Simulation summary

Q: What does DFT (PBEsol) give for a (100) film of Rb2AuCuTe2 (about 8 Å thick (on the ordered crystal's own axes), with K for the outermost Rb)?
A: The absorptance of the freestanding film at 193 nm is 7.990 %.